Simulation summary

According to transition-state theory on rev-vdW-DF2//r²SCAN+rVV10, the reaction HfCl4 → HfCl3* + Cl* at a full inhibitor layer of butanethiol (bound by BuSH → C4H9S* + ½ H2; 7.0 per nm²), less one molecule per cell, on bare Rh(111) slab (lateral cell area 0.99 nm², under 10 Pa of gas) (remark: not checked against measurements; from a constrained structure, not a true saddle; its electronic state is in doubt; r2SCAN+rVV10's magnetism here may be an artefact; the final products' energy is unknown; the inhibitors move aside, over an unknown barrier; the reference layer relaxed to a lower form; the top may be a constrained point on the way into the layer; with estimated vibrations) has a log10 of the net rate per site in s⁻¹, ignoring competing reactions (150 °C) of -36.7, a log10 of the net rate per site in s⁻¹, ignoring competing reactions (250 °C) of -29.7 and a log10 of the net rate per site in s⁻¹, ignoring competing reactions (350 °C) of -25.0.
At the transition-state theory on optB88-vdW//r²SCAN+rVV10 level, the reaction Hf(NMe2)4 → Hf(NMe2)3* + NMe2* (Hf(NMe2)4 = tetrakis(dimethylamido)hafnium) on clean TiC(100) surface (lateral cell area 1.21 nm², under 10 Pa of gas) (remark: r2SCAN+rVV10 missed its lab check on sticking probabilities; crowded by its periodic images; the product can fall back, so it assumes a further step that takes 1 s) shows a log10 of the net rate per site in s⁻¹, ignoring competing reactions (150 °C) of -4.6, a log10 of the net rate per site in s⁻¹, ignoring competing reactions (250 °C) of -3.7, a log10 of the net rate per site in s⁻¹, ignoring competing reactions (350 °C) of -3.4 and a log10 of the net rate per site in s⁻¹, ignoring competing reactions (450 °C) of -5.4.
According to transition-state theory on r²SCAN+rVV10, the reaction O-H* + Ru(EtCp)2 → O-Ru(EtCp)* + EtCpH (Ru(EtCp)2 = bis(ethylcyclopentadienyl)ruthenium) on aminated monoclinic HfO2(001) with 3.8 × 10¹⁴ cm⁻² bridging NH2 and 3.8 × 10¹⁴ cm⁻² bridging OH (lateral cell area 1.06 nm², under 10 Pa of gas) (remark: this method missed its lab check on sticking probabilities; a higher saddle may lie on the way; crowded by its periodic images; the slab has a lower form) has a log10 of the net rate per site in s⁻¹, ignoring competing reactions (150 °C) of -16.4, a log10 of the net rate per site in s⁻¹, ignoring competing reactions (250 °C) of -13.4, a log10 of the net rate per site in s⁻¹, ignoring competing reactions (350 °C) of -11.4 and a log10 of the net rate per site in s⁻¹, ignoring competing reactions (450 °C) of -9.9.
According to transition-state theory on optB88-vdW//r²SCAN+rVV10, the reaction O-H* + Ru(EtCp)(dmpd) → O-Ru(dmpd)* + EtCpH (Ru(EtCp)(dmpd) = (2,4-dimethylpentadienyl)(ethylcyclopentadienyl)ruthenium) on a-Al2O3 with a surface OH coverage of 7.2 per nm² (lateral cell area 1.11 nm², under 10 Pa of gas) (remark: r2SCAN+rVV10 missed its lab check on sticking probabilities; crowded by its periodic images; one patch of a glass that a learned potential made; the slab has a lower form) has a log10 of the net rate per site in s⁻¹, ignoring competing reactions (150 °C) of -11.6, a log10 of the net rate per site in s⁻¹, ignoring competing reactions (250 °C) of -7.4, a log10 of the net rate per site in s⁻¹, ignoring competing reactions (350 °C) of -5.5 and a log10 of the net rate per site in s⁻¹, ignoring competing reactions (450 °C) of -4.2.
At the transition-state theory on r²SCAN+rVV10 level, the reaction HfCl4 → HfCl3* + Cl* at a full inhibitor layer of 1,2-ethanedithiol (bound by ethanedithiol → C2H5S2* + ½ H2; 3.2 per nm²), less one molecule per cell, on bare Ru(0001) slab (lateral cell area 1.57 nm², under 10 Pa of gas) (remark: not checked against measurements; from a constrained structure, not a true saddle; the product can fall back, so it assumes a further step that takes 1 s; with estimated vibrations) shows a log10 of the net rate per site in s⁻¹, ignoring competing reactions (150 °C) of 2.0, a log10 of the net rate per site in s⁻¹, ignoring competing reactions (250 °C) of 1.7 and a log10 of the net rate per site in s⁻¹, ignoring competing reactions (350 °C) of 1.5.
According to transition-state theory on optB88-vdW//r²SCAN+rVV10, the reaction MoCl5 → MoCl4* + Cl* at a full inhibitor layer of ethanol (bound by EtOH + OH* → C2H5O* + H2O; 3.4 per nm²), less one molecule per cell, on a-WO3 with 4.1 OH/nm² (W native oxide model) (lateral cell area 1.46 nm², under 10 Pa of gas) (remark: not checked against measurements; a lower path may exist; one patch of a glass that a learned potential made; the product can fall back, so it assumes a further step that takes 1 s; the top may be a constrained point on the way into the layer; with estimated vibrations) has a log10 of the net rate per site in s⁻¹, ignoring competing reactions (250 °C) of -3.3, a log10 of the net rate per site in s⁻¹, ignoring competing reactions (400 °C) of -5.6 and a log10 of the net rate per site in s⁻¹, ignoring competing reactions (550 °C) of -7.0.
According to transition-state theory on optB88-vdW//r²SCAN+rVV10, the reaction Ru(EtCp)(NC4H4) → Ru(NC4H4)* + EtCp* (Ru(EtCp)(NC4H4) = (ethylcyclopentadienyl)(pyrrolyl)ruthenium) on bare Pt(111) slab (lateral cell area 1.07 nm², under 10 Pa of gas) (remark: r2SCAN+rVV10 missed its lab check on sticking probabilities; a lower, reacted state exists; crowded by its periodic images; its electronic state is in doubt; with estimated vibrations) has a log10 of the net rate per site in s⁻¹, ignoring competing reactions (150 °C) of 2.7, a log10 of the net rate per site in s⁻¹, ignoring competing reactions (250 °C) of 3.1, a log10 of the net rate per site in s⁻¹, ignoring competing reactions (350 °C) of 2.6 and a log10 of the net rate per site in s⁻¹, ignoring competing reactions (450 °C) of 1.8.
According to transition-state theory on r²SCAN+rVV10, the reaction [C4H12NSi]* + Mo(PhEt)2 → [C4H12NSi]Mo(PhEt)* + PhEt (Mo(PhEt)2 = bis(ethylbenzene)molybdenum) at a full inhibitor layer of bis(dimethylamino)dimethylsilane (bound by SiMe2(NMe2)2 + H* → SiC4H12N* + C2H7N; 2.1 per nm²) on a-SiO2 with a surface OH coverage of 4.1 per nm² (lateral cell area 1.45 nm², under 10 Pa of gas) (remark: not checked against measurements; from a constrained structure, not a true saddle; one patch of a glass that a learned potential made; the slab has a lower form; with estimated vibrations) has a log10 of the net rate per site in s⁻¹, ignoring competing reactions (250 °C) of -14.4.
According to transition-state theory on r²SCAN+rVV10, the reaction Ru(cymene)(chd) → Ru(chd)* + cymene* (Ru(cymene)(chd) = (1,3-cyclohexadiene)(p-cymene)ruthenium) at a full inhibitor layer of acetic acid (bound by AcOH → C2H3O2* + ½ H2; 5.6 per nm²) on clean TiN(100) surface (lateral cell area 1.78 nm², under 10 Pa of gas) (remark: not checked against measurements; a surface atom is drawn up, over an unknown barrier; from a constrained structure, not a true saddle; its electronic state is in doubt; the final products' energy is unknown; the inhibitors move aside, over an unknown barrier; with estimated vibrations) has a log10 of the net rate per site in s⁻¹, ignoring competing reactions (150 °C) of -68.0, a log10 of the net rate per site in s⁻¹, ignoring competing reactions (250 °C) of -55.5 and a log10 of the net rate per site in s⁻¹, ignoring competing reactions (350 °C) of -46.9.
According to transition-state theory on HSE06-D3(BJ)//r²SCAN+rVV10, the reaction N-H* + Hf(NMe2)4 → N-Hf(NMe2)3* + HNMe2 (Hf(NMe2)4 = tetrakis(dimethylamido)hafnium) at a full inhibitor layer of phenol (bound by phenol → C6H5O* + H*; 1.7 per nm²) on a-Si3N4 slab terminated by NH2 (4.3 nm⁻²) and NH (4.3 nm⁻²) (lateral cell area 1.16 nm², under 10 Pa of gas) (remark: not checked against measurements; its edge-sharing tetrahedra may be unusually reactive; one patch of a glass that a learned potential made; the slab has a lower form; with estimated vibrations) has a log10 of the net rate per site in s⁻¹, ignoring competing reactions (150 °C) of -0.7, a log10 of the net rate per site in s⁻¹, ignoring competing reactions (250 °C) of -1.4 and a log10 of the net rate per site in s⁻¹, ignoring competing reactions (350 °C) of -2.0.
At the transition-state theory on optB88-vdW//r²SCAN+rVV10 level, the reaction Co(CO)3(NO) → Co(CO)2(NO)* + CO* on bare Co(0001) slab (lateral cell area 0.84 nm², under 10 Pa of gas) (remark: r2SCAN+rVV10 missed its lab check on sticking probabilities; the product can fall back, so it assumes a further step that takes 1 s) shows a log10 of the net rate per site in s⁻¹, ignoring competing reactions (150 °C) of 0.5, a log10 of the net rate per site in s⁻¹, ignoring competing reactions (250 °C) of 0.5, a log10 of the net rate per site in s⁻¹, ignoring competing reactions (350 °C) of 0.4 and a log10 of the net rate per site in s⁻¹, ignoring competing reactions (450 °C) of 0.4.
According to transition-state theory on optB88-vdW//r²SCAN+rVV10, the reaction [C5H7O2]* + Ru(PhEt)(Et-chd) → [C5H7O2]Ru(PhEt)* + Et-chd (Ru(PhEt)(Et-chd) = (1-ethyl-1,4-cyclohexadiene)(ethylbenzene)ruthenium) at a full inhibitor layer of acetylacetone (enol) (bound by Hacac → C5H7O2* + ½ H2; 2.7 per nm²) on bare Cu(111) slab (lateral cell area 1.48 nm², under 10 Pa of gas) (remark: not checked against measurements; from a constrained structure, not a true saddle; the true top may be higher; with estimated vibrations) has a log10 of the net rate per site in s⁻¹, ignoring competing reactions (150 °C) of -7.2, a log10 of the net rate per site in s⁻¹, ignoring competing reactions (250 °C) of -5.7 and a log10 of the net rate per site in s⁻¹, ignoring competing reactions (350 °C) of -4.7.
According to transition-state theory on rev-vdW-DF2//r²SCAN+rVV10, the reaction [C6H6N]* + Hf(MeCp)2Me2 → Me* + [C6H6N]Hf(MeCp)2Me* (Hf(MeCp)2Me2 = dimethylbis(methylcyclopentadienyl)hafnium) at a full inhibitor layer of aniline (bound by aniline → C6H6N* + ½ H2; 2.7 per nm²) on bare W(110) slab (lateral cell area 1.48 nm², under 10 Pa of gas) (remark: not checked against measurements; the product can fall back, so it assumes a further step that takes 1 s; with estimated vibrations) has a log10 of the net rate per site in s⁻¹, ignoring competing reactions (150 °C) of -4.9, a log10 of the net rate per site in s⁻¹, ignoring competing reactions (250 °C) of -6.9 and a log10 of the net rate per site in s⁻¹, ignoring competing reactions (350 °C) of -8.3.
According to transition-state theory on optB88-vdW//r²SCAN+rVV10, the reaction O-H* + Ru(EtCp)2 → O-Ru(EtCp)* + EtCpH (Ru(EtCp)2 = bis(ethylcyclopentadienyl)ruthenium) at a full inhibitor layer of (dimethylamino)trimethylsilane (bound by SiMe3(NMe2) + H* → SiC3H9* + C2H7N; 2.8 per nm²) on OH-covered wurtzite CoO(0001) (5.7 bridging OH/nm²) as a model for the native oxide on Co (lateral cell area 1.40 nm², under 10 Pa of gas) (remark: not checked against measurements; from a constrained structure, not a true saddle; the final products' energy is unknown; this method nearly closes the oxide's gap; with estimated vibrations) has a log10 of the net rate per site in s⁻¹, ignoring competing reactions (150 °C) of -56.9, a log10 of the net rate per site in s⁻¹, ignoring competing reactions (250 °C) of -46.2 and a log10 of the net rate per site in s⁻¹, ignoring competing reactions (350 °C) of -39.0.
At the transition-state theory on rev-vdW-DF2//r²SCAN+rVV10 level, the reaction C4H10N* → C4H9* + HN* at a full inhibitor layer of butylamine (bound by BuNH2 → C4H10N* + ½ H2; 5.9 per nm²) on bare Mo(110) slab (1.54 nm² of surface per supercell) (remark: r2SCAN+rVV10 missed its lab check on layers' densities and losses; the loss may only thin the layer; the products may lie far above their lowest places; the top and products are at different molecules of the layer; with estimated vibrations) shows a log10 of the net rate per site in s⁻¹, ignoring competing reactions (350 °C) of 3.7 and a log10 of the net rate per site in s⁻¹, ignoring competing reactions (450 °C) of 3.8.
According to transition-state theory on rev-vdW-DF2//r²SCAN+rVV10, the reaction O-H* + Ru(EtCp)2 → O-Ru(EtCp)* + EtCpH (Ru(EtCp)2 = bis(ethylcyclopentadienyl)ruthenium) at a full inhibitor layer of butylphosphonic acid (bound by BuPO3H2 + OH* → PC4H10O3* + H2O; 3.8 per nm²), less one molecule per cell, on amorphous-like RuO2 layer on Ru(0001) with 3.8 surface OH per nm² (modelling Ru's native oxide) (lateral cell area 1.57 nm², under 10 Pa of gas) (remark: not checked against measurements; from a constrained structure, not a true saddle; its electronic state is in doubt; one patch of a glass that a learned potential made; the final products' energy is unknown; the reference layer relaxed to a lower form; with estimated vibrations) has a log10 of the net rate per site in s⁻¹, ignoring competing reactions (150 °C) of -57.1, a log10 of the net rate per site in s⁻¹, ignoring competing reactions (250 °C) of -46.5 and a log10 of the net rate per site in s⁻¹, ignoring competing reactions (350 °C) of -39.3.
According to transition-state theory on rev-vdW-DF2//r²SCAN+rVV10, the reaction [C2H3O2]* + Hf(NMe2)4 → NMe2* + [C2H3O2]Hf(NMe2)3* (Hf(NMe2)4 = tetrakis(dimethylamido)hafnium) at a full inhibitor layer of acetic acid (bound by AcOH → C2H3O2* + H*; 3.2 per nm²) on bare C54-TiSi2(001) (1.57 nm² cell, gas at 10 Pa) (remark: not checked against measurements; from a constrained structure, not a true saddle; the product can fall back, so it assumes a further step that takes 1 s; the slab has a lower form; with estimated vibrations) has a log10 of the net rate per site in s⁻¹, ignoring competing reactions (150 °C) of -17.3, a log10 of the net rate per site in s⁻¹, ignoring competing reactions (250 °C) of -17.8 and a log10 of the net rate per site in s⁻¹, ignoring competing reactions (350 °C) of -18.2.
At the transition-state theory on optB88-vdW//r²SCAN+rVV10 level, the reaction Ru(EtCp)(NC4H4) → Ru(NC4H4)* + EtCp* (Ru(EtCp)(NC4H4) = (ethylcyclopentadienyl)(pyrrolyl)ruthenium) on bare TaN(100) (cubic, distorted) (lateral cell area 1.54 nm², under 10 Pa of gas) (remark: r2SCAN+rVV10 missed its lab check on sticking probabilities; a higher saddle may lie on the way; a structure isn't fully relaxed; crowded by its periodic images; its electronic state is in doubt; the adsorbed molecule has a nearly broken bond; the ideal slab's distortion is peculiar to this cell; the product can fall back, so it assumes a further step that takes 1 s; with estimated vibrations) shows a log10 of the net rate per site in s⁻¹, ignoring competing reactions (150 °C) of -6.0, a log10 of the net rate per site in s⁻¹, ignoring competing reactions (250 °C) of -4.9, a log10 of the net rate per site in s⁻¹, ignoring competing reactions (350 °C) of -4.1 and a log10 of the net rate per site in s⁻¹, ignoring competing reactions (450 °C) of -3.5.
According to transition-state theory on rev-vdW-DF2//r²SCAN+rVV10, the reaction [C5H4N]H* + Ru(EtCp)2 → [C5H4N]Ru(EtCp)* + EtCpH (Ru(EtCp)2 = bis(ethylcyclopentadienyl)ruthenium) at a full inhibitor layer of pyridine (bound by pyridine → C5H4N* + H*; 2.0 per nm²), less one molecule per cell, on model native oxide of Mo: a-MoO3, 4.1 OH nm⁻² (lateral cell area 1.46 nm², under 10 Pa of gas) (remark: not checked against measurements; a structure isn't fully relaxed; from a constrained structure, not a true saddle; one patch of a glass that a learned potential made; the separated products may be too high; with estimated vibrations) has a log10 of the net rate per site in s⁻¹, ignoring competing reactions (150 °C) of -28.4, a log10 of the net rate per site in s⁻¹, ignoring competing reactions (250 °C) of -23.2 and a log10 of the net rate per site in s⁻¹, ignoring competing reactions (350 °C) of -19.7.
At the transition-state theory on optB88-vdW//r²SCAN+rVV10 level, the reaction Si-H* + MoO2Cl2 → Si-Cl* + MoHO2Cl on hydrogen-passivated Si0.5Ge0.5(100)-(2×1) surface with a single H on every dimer atom (lateral cell area 1.22 nm², under 10 Pa of gas) (remark: r2SCAN+rVV10 missed its lab check on sticking probabilities; one random arrangement of the alloy; with estimated vibrations) shows a log10 of the net rate per site in s⁻¹, ignoring competing reactions (150 °C) of -5.7, a log10 of the net rate per site in s⁻¹, ignoring competing reactions (250 °C) of -4.7, a log10 of the net rate per site in s⁻¹, ignoring competing reactions (350 °C) of -4.0 and a log10 of the net rate per site in s⁻¹, ignoring competing reactions (450 °C) of -3.5.
At the transition-state theory on optB88-vdW//r²SCAN+rVV10 level, the reaction Ru(dmbd)(CO)2* + H2 → RuH(CO)2(dmbd·H)* on hydroxylated monoclinic ZrO2(-111), with 4.5 bridging OH per nm², carrying the product of Ru(dmbd)(CO)3 → Ru(dmbd)(CO)2* + CO (lateral cell area 1.33 nm², under 10 Pa of gas) (remark: not checked against measurements; an unconfirmed saddle; the product can fall back, so it assumes a further step that takes 1 s; with estimated vibrations) shows a log10 of the net rate per site in s⁻¹, ignoring competing reactions (150 °C) of -16.1, a log10 of the net rate per site in s⁻¹, ignoring competing reactions (250 °C) of -15.0, a log10 of the net rate per site in s⁻¹, ignoring competing reactions (350 °C) of -14.2 and a log10 of the net rate per site in s⁻¹, ignoring competing reactions (450 °C) of -13.7.
At the transition-state theory on optB88-vdW//r²SCAN+rVV10 level, the reaction PH2(tBu) → PH2* + tBu* (PH2(tBu) = (tert-butyl)phosphine) on dimerized Ge(100)-(2×1) surface saturated with one H atom per dimer atom (lateral cell area 1.28 nm², under 10 Pa of gas) (remark: r2SCAN+rVV10 missed its lab check on sticking probabilities; a higher saddle may lie on the way; a lower path may exist; with estimated vibrations) shows a log10 of the net rate per site in s⁻¹, ignoring competing reactions (150 °C) of -33.2, a log10 of the net rate per site in s⁻¹, ignoring competing reactions (250 °C) of -26.9, a log10 of the net rate per site in s⁻¹, ignoring competing reactions (350 °C) of -22.6 and a log10 of the net rate per site in s⁻¹, ignoring competing reactions (450 °C) of -19.9.